Calculated properties

Mn2Ir3Cu3 in P-4m2, 15 GPa | PET-OMat-S (machine-learned potential) | cell volume per atom 12.0 A^3/atom
In3As2Sb in Cm, ordered Cm structure with 50% unlike-atom pairs | PET-OMAD-S (machine-learned potential) | cell volume per atom 30.3 A^3/atom
ScGe2SbS5, isolated sheet, uniaxially strained by +1% along a shortest lattice vector | DFT (PBE) | strain energy per atom 0.000 meV/atom | uniaxial stress (tension positive) 1.186 N/m
L10 AuAg in P4/mmm, [100] axis strained by +3%, remaining dimensions unchanged | DFT (PBE) | near-Fermi-level density of states (DOS, window half-width ≈ 0.2 eV) 0.292 states/eV per atom | average band velocity magnitude at EF 12.31 10⁵ m/s | strain energy per atom 6.279 meV/atom | tension-positive uniaxial stress 3.694 GPa
K2BiNbO6 in Fm-3m | PW91 (remark: doubtful: it includes the strain energy of another functional's geometry) | heat of formation -1.79 eV per atom
Ga3AlP3As in Cm, +3% biaxial strain in the (001) plane, other dimensions held | PET-OMat-S (machine-learned potential) | strain energy per atom 19.70 meV/atom | average in-plane stress (σxx + σyy)/2 (tensile > 0) 4.569 GPa
CaHgBi in P-62m | DFT (PBEsol) | heat of formation -0.54 eV per atom
W2S3Se in P-3m1, (0001) biaxial strain, ε = +1.2% | LDA (VWN) | calculated direct gap Eg,dir 1.510 eV